First-principles data

anti-bixbyite magnesium phosphide by DFT-r2SCAN (remark: without LO-TO splitting) → highest phonon wavenumber at q = 0 (without LO–TO splitting) 388 cm^-1
TiCaGeO<sub>5</sub> (C2/c, #15) by DFT-r2SCAN (remark: has imaginary modes) → clamped-ion dielectric permittivity ε(∞) 4.32, refraction index 2.08, optical anisotropy Δn 0.203, optical reflectivity at photon energies below E<sub>g</sub> 0.123, electronic polarizability 12.1 Å³ per formula unit, highest infrared-active longitudinal optical mode frequency 861 cm^-1
strontium zinc ruthenium oxide Sr<sub>2</sub>ZnRuO<sub>6</sub> (C2/m, #12) by DFT-r2SCAN (remark: has imaginary modes) → maximum imaginary frequency in the phonon spectrum (given as negative) -44 cm^-1
intermetallic BaPt (P6<sub>3</sub>/mmc, #194), free holes by HSE06+SOC → maximum PF/τ at room temperature 6.0 ×10¹⁰ W/(m K² s), maximum PF/τ at 600 K 14 ×10¹⁰ W/(m K² s), maximum PF/τ at 900 K 16 ×10¹⁰ W/(m K² s)
intermetallic BaCuBi (P6<sub>3</sub>/mmc, #194) by r2SCAN+SOC (remark: The undoped crystal's own electrons and holes change the coefficient by 10 μV/K or more up to 10²⁰ per cm³ at 300 K, up to 10²⁰ at 600 K and up to 10²⁰ at 900 K, and the second set's often at heavier doping and lower temperature too. Those values, of which some even have their sign reversed, hang on the overlap, and on giving electrons and holes the same relaxation time. r2SCAN can close a real gap) → intrinsic carrier density at room temperature 7.4e+19 per cm³, intrinsic carrier density at 600 K 1e+20 per cm³, intrinsic carrier density at 900 K 1.4e+20 per cm³
CsBrO<sub>3</sub> (cesium bromate) (R3m, #160), mobile electrons by HSE06+SOC → thermopower S with 1e+18 carriers/cm³ at room temperature -486 μV K⁻¹, thermopower S with 1e+19 carriers/cm³ at room temperature -291 μV K⁻¹, thermopower S with 1e+20 carriers/cm³ at room temperature -125 μV K⁻¹, thermopower S with 1e+21 carriers/cm³ at room temperature -52 μV K⁻¹
rubidium gold oxide RbAuO<sub>2</sub> (Cmcm, #63), at a temperature of 300 K by DFT-r2SCAN → 100 × F<sub>cubic</sub>/F<sub>harmonic</sub> at classical thermal displacements 15, percentage contribution of four-phonon processes to the scattering of heat-carrying phonons 14, coherence contribution to lattice thermal conductivity in percent 4
MnInMoF6 (P-31c) by r2SCAN+U and HSE06 → highest infrared-active longitudinal optical mode frequency 504 cm^-1